{"compound": "TiAgGa", "space_group": "P4/nmm", "method": "DFT (r2SCAN)", "E_f [eV atom⁻¹]": -0.17}
{"compound": "Cd2Zn3S3Se2", "space_group": "Imm2", "method": "optB88-vdW", "E_f [eV atom⁻¹]": -0.77}
{"compound": "Na2LaTlI6", "space_group": "R3", "method": "DFT (LDA)", "remark": "doubtful: it includes the strain energy of another functional's geometry", "E_f [eV atom⁻¹]": -1.47}
{"compound": "ZnSiSe3", "space_group": "R-3", "method": "r2SCAN+D3(BJ)", "E_f [eV atom⁻¹]": -0.45}
{"compound": "ScIn3BN5", "space_group": "R3m", "method": "PET-MAD-S 1.6 (machine-learned potential)", "E_f [eV atom⁻¹]": -0.30}
{"compound": "In6P5Sb", "space_group": "C222", "method": "DFT (PBEsol)", "E_f [eV atom⁻¹]": -0.16}
{"compound": "Ti3Ru2Au", "space_group": "P4/mmm", "method": "N12", "E_f [eV atom⁻¹]": -0.54}
{"compound": "Pt3HgO6", "space_group": "Cmmm", "method": "DFT (r2SCAN)", "E_f [eV atom⁻¹]": -0.63}